BaSrZr2O6 in Amm2, -1.5% uniaxial strain along [010]; LDA; conduction-band effective mass: 0.49 m0